Simulation summary

r²SCAN gives CaMg3 (P63/mmc) a DOS near E_F (about ±0.2 eV) of 0.563 states/eV per atom. r²SCAN gives the (100) surface of AgCu2Al (Pmmn) (12.9 Å film) a DOS near E_F (about ±0.2 eV) of 0.368 states/eV per atom. r2SCAN+SOC gives the (110) surface of W2Rh3Zn (P4/mmm) (5.9 Å film) a DOS near E_F (about ±0.2 eV) of 0.759 states/eV per atom. PBEsol gives a (001)-oriented La2Au surface (Pnma) (18.8 Å film) a DOS near E_F (about ±0.2 eV) of 1.106 states/eV per atom. TASK predicts that a thin film exposing the (0001) face of elemental lithium (about 15 Å thick, with Ag for the outermost Li) has a DOS near E_F (about ±0.2 eV) of 0.324 states/eV per atom. v2-sregTM gives a (001) film of Ta2Pt4Ni3 (about 8 Å thick (on the ordered crystal's own axes), with Pd for the outermost Ni) a DOS near E_F (about ±0.2 eV) of 0.877 states/eV per atom. HSE12s gives a (010)-oriented Pd4BiAs3 surface (Imm2) (6.0 Å film) a DOS near E_F (about ±0.2 eV) of 0.575 states/eV per atom. MS-PBEl predicts that the (110) surface of HfTi2C2N (I4mm) (6.6 Å film) has a DOS near E_F (about ±0.2 eV) of 0.262 states/eV per atom. r2SCAN+rVV10 predicts that a (110)-oriented Sr4Mg3Ag surface (P4/mmm) (8.6 Å film) has a DOS near E_F (about ±0.2 eV) of 0.899 states/eV per atom. PBEsol gives a (100)-oriented tricopper germanide surface (I4/mmm) (11.0 Å film) (remark: doubtful) a DOS near E_F (about ±0.2 eV) of 0.300 states/eV per atom. r2SCAN+SOC gives Hf6PdGa2 (P-62m) a DOS near E_F (about ±0.2 eV) of 0.790 states/eV per atom. LDA gives a (100)-oriented Pd8AgZn2 surface (C2/m) (6.5 Å film) (remark: doubtful: the average over energy may be far from the value at the Fermi level itself, and can even change the other way) a DOS near E_F (about ±0.2 eV) of 0.936 states/eV per atom. PBEsol gives a (101)-oriented BaCaSb surface (P4/nmm) (12.9 Å film) a DOS near E_F (about ±0.2 eV) of 1.052 states/eV per atom. r²SCAN predicts that Sc2SbS (R3m) has a DOS near E_F (about ±0.2 eV) of 0.576 states/eV per atom and a mean Fermi velocity ⟨v_F⟩ of 3.395 10⁵ m/s. PBEsol predicts that the (11-20) surface of Sc4Pd2NiZn (R-3m) (6.9 Å film) has a DOS near E_F (about ±0.2 eV) of 0.798 states/eV per atom. PBEsol predicts that a (10-10)-oriented Ag2V3S6Se surface (P-62m) (14.1 Å film) has a DOS near E_F (about ±0.2 eV) of 0.297 states/eV per atom. r²SCAN gives the (110) surface of Au2Sn (I4/mmm) (13.1 Å film) (remark: doubtful) a DOS near E_F (about ±0.2 eV) of 0.366 states/eV per atom. r2SCAN+SOC gives a (001)-oriented La2Au4Ag3 surface (Fmmm) (14.5 Å film) (remark: doubtful) a DOS near E_F (about ±0.2 eV) of 0.493 states/eV per atom. PBEsol gives the (100) surface of Pd2Si (P4/nmm) (7.4 Å film) a DOS near E_F (about ±0.2 eV) of 0.344 states/eV per atom. PBEsol gives a (010)-oriented Zr2TiC2 surface (C2/m) (9.3 Å film) a DOS near E_F (about ±0.2 eV) of 0.538 states/eV per atom. PBEsol gives a (100)-oriented LaScPt2Zn surface (I-4m2) (4.1 Å film) a DOS near E_F (about ±0.2 eV) of 0.811 states/eV per atom. HSE06 gives a (100)-oriented PtCu3 surface (I4/mmm) (3.7 Å film) (remark: doubtful) a DOS near E_F (about ±0.2 eV) of 0.304 states/eV per atom. LDA gives a (100)-oriented BaAg2Al2 surface (I4/mmm) (4.4 Å film) a DOS near E_F (about ±0.2 eV) of 0.605 states/eV per atom. r2SCAN+SOC predicts that TiTaSn (I4/mmm) has a DOS near E_F (about ±0.2 eV) of 0.572 states/eV per atom. r²SCAN gives a (010)-oriented TaRuSi surface (P21/m) (7.4 Å film) a DOS near E_F (about ±0.2 eV) of 0.623 states/eV per atom. HISS predicts that the (100) surface of CoPtNi2 (I-4m2) (3.6 Å film) (remark: doubtful: the cells may be in different spin or electronic states, so their differences needn't come from the stated change) has a DOS near E_F (about ±0.2 eV) of 0.325 states/eV per atom, a spin polarization near E_F of -30.70 % and a largest atomic spin magnetic moment of 2.505 Bohr magnetons. WC predicts that a (100)-oriented WPt5 surface (Cmmm) (3.9 Å film) has a DOS near E_F (about ±0.2 eV) of 0.872 states/eV per atom. r2SCAN+rVV10 predicts that a (010)-oriented Zr2Ta2MoC5 surface (Imm2) (9.0 Å film) has a DOS near E_F (about ±0.2 eV) of 0.310 states/eV per atom. HSE06 gives a thin film exposing the (100) face of AuAg4In (about 13 Å thick (on the ordered crystal's own axes), with Ni for the outermost Ag) a DOS near E_F (about ±0.2 eV) of 0.278 states/eV per atom. r²SCAN predicts that a (110)-oriented CaY2Ru surface (P4/mmm) (9.6 Å film) has a DOS near E_F (about ±0.2 eV) of 0.930 states/eV per atom. PBEsol predicts that a (010)-oriented Pd3Ag4 surface (Immm) (4.0 Å film) has a DOS near E_F (about ±0.2 eV) of 0.557 states/eV per atom. r²SCAN predicts that a (101)-oriented Ti2Pd3Ag surface (P4/mmm) (11.0 Å film) has a DOS near E_F (about ±0.2 eV) of 0.949 states/eV per atom.